Relaxed structures from a DFT study of these cases:
- (cyclopentadienyl)tris(dimethylamido)hafnium adsorbed on α-cristobalite SiO2(101) with 4.9 NH2 per nm²
- the reaction N-H* + HfCp(NMe2)3 → N-Hf(C5H5)(NMe2)2* + HNMe2 (HfCp(NMe2)3 = (cyclopentadienyl)tris(dimethylamido)hafnium) on α-cristobalite SiO2(101) with 4.9 NH2 per nm²
- the reaction N-H* + HfCp(NMe2)3 → N-Hf(NMe2)3* + CpH (HfCp(NMe2)3 = (cyclopentadienyl)tris(dimethylamido)hafnium) on α-cristobalite SiO2(101) with 4.9 NH2 per nm²

They can include metastable forms and reference structures, such as a clean host or a free molecule. Learned potentials proposed many of the starting structures, and made any amorphous part.

A slab (C11H47HfN11O56Si32), relaxed in r2SCAN+rVV10 with the first 40 atoms held:
158
Lattice="12.8567 0 0 -2.0524 12.6918 0 0 0 30" pbc="T T F"
H 7.08 2.814 6
H 3.353 5.987 6
H -0.375 9.16 6
H 8.755 12.333 6
H 1.73 0.184 6.474
H 10.859 3.357 6.474
H 7.132 6.53 6.474
H 3.405 9.703 6.474
O 5.86 1.102 7.332
O 2.133 4.275 7.332
O 11.262 7.448 7.332
O 7.535 10.621 7.332
Si 6.589 2.542 7.355
Si 2.862 5.715 7.355
Si -0.866 8.888 7.355
Si 8.264 12.061 7.355
Si 2.254 0.295 7.843
O 9.267 0.518 7.774
Si 11.383 3.467 7.843
O 5.539 3.691 7.774
Si 7.656 6.64 7.843
O 1.812 6.864 7.774
Si 3.929 9.813 7.843
O 10.941 10.037 7.774
O 0 2.816 7.898
O 9.129 5.989 7.898
O 5.402 9.162 7.898
O 1.675 12.335 7.898
Si 5.232 0.017 8.345
O 2.383 1.84 8.29
Si 1.505 3.19 8.345
O 11.512 5.013 8.29
Si 10.634 6.363 8.345
O 7.785 8.186 8.29
Si 6.907 9.536 8.345
O 4.058 11.358 8.29
O 7.806 2.577 8.414
O 4.078 5.75 8.414
O 0.351 8.923 8.414
O 9.481 12.096 8.414
Si 1.65 8.068 8.847
Si 9.103 1.719 8.853
O 10.408 2.673 8.865
Si 5.376 4.892 8.852
O 6.681 5.845 8.866
O 2.955 9.02 8.865
Si 10.778 11.238 8.854
O -0.774 12.191 8.865
O 5.264 0.656 9.823
O 1.547 3.821 9.824
O 10.663 6.993 9.829
O 6.934 10.173 9.823
O 1.449 7.504 10.346
O 8.898 1.156 10.354
O 5.167 4.33 10.353
O 10.579 10.675 10.357
Si 4.657 0.418 11.293
O 0.15 2.176 11.327
Si 0.931 3.592 11.292
O 9.275 5.344 11.33
Si 10.057 6.76 11.302
O 5.561 8.521 11.336
Si 6.333 9.943 11.297
O 1.834 11.687 11.317
O 3.629 1.615 11.638
O -0.086 4.802 11.612
O 9.035 7.961 11.648
O 5.304 11.137 11.642
Si 9.456 1.324 11.864
Si 5.727 4.494 11.862
Si 2.006 7.675 11.852
Si -1.718 10.847 11.868
O 10.931 0.684 11.989
O 7.199 3.848 11.985
O 3.479 7.033 11.996
O -0.245 10.207 12
O 9.561 2.875 12.311
O 5.838 6.046 12.309
O 2.108 9.221 12.319
O -1.617 12.399 12.31
O 5.855 0.447 12.377
Si 12.451 1.09 12.393
O 2.125 3.615 12.383
Si 8.718 4.256 12.393
O 11.248 6.774 12.395
Si 5.003 7.431 12.396
O 7.54 9.976 12.37
Si 1.278 10.616 12.399
Si 3.431 2.742 12.792
Si -0.296 5.905 12.787
O 1.005 6.878 12.846
Si 8.837 9.099 12.792
Si 5.104 12.266 12.795
O 8.464 0.53 12.872
O 4.732 3.706 12.871
O 10.146 10.051 12.876
N 1.51 11.299 13.942
N -0.188 1.757 13.95
N 8.92 4.924 13.951
N 5.226 8.088 13.957
H -0.395 2.747 14.071
H 8.749 5.919 14.068
H 5.039 9.079 14.089
H 1.343 12.296 14.054
N 3.183 1.996 14.307
N -0.531 5.151 14.29
N 8.573 8.357 14.309
N 4.848 11.519 14.309
H 7.589 8.217 14.523
H 2.207 1.875 14.557
H 11.366 5.121 14.612
H 3.869 11.418 14.559
H 12.318 1.234 14.741
H 8.547 4.416 14.74
H 2.448 5.008 14.702
H 4.884 7.559 14.747
H 1.077 8.192 14.692
H 1.171 10.792 14.749
H 2.593 6.727 15.044
H 3.723 2.315 15.096
H 0.115 5.301 15.058
H 9.055 8.733 15.111
H 5.393 11.837 15.096
C 2.664 5.739 15.493
H -1.367 8.693 15.57
C 0.838 8.563 15.677
H 3.709 5.567 15.802
C -0.464 8.83 16.147
H 9.602 6.446 16.356
H 1.599 3.48 16.534
N 1.765 5.599 16.626
H 10.727 4.282 16.653
H 2.824 8.725 16.68
C 1.75 8.839 16.727
C 1.949 4.276 17.209
C 10.073 6.74 17.306
H 10.138 7.828 17.326
H 3.015 4.085 17.41
C 11.229 4.689 17.545
N 11.375 6.132 17.467
Hf 0.421 6.878 17.541
C -0.366 9.26 17.492
H -0.659 4.191 17.627
C 1.006 9.274 17.85
H 9.393 6.435 18.116
H -1.186 9.527 18.143
H 1.418 4.184 18.158
H 10.63 4.394 18.42
H 1.408 9.554 18.812
H 2.902 6.694 19.125
N 0.845 6.467 19.496
C 2.211 6.576 19.965
H 11.76 6.189 20.222
H 2.518 5.675 20.518
C -0.076 6.285 20.595
H 2.352 7.434 20.642
H 0.166 5.379 21.172
H -0.048 7.129 21.303
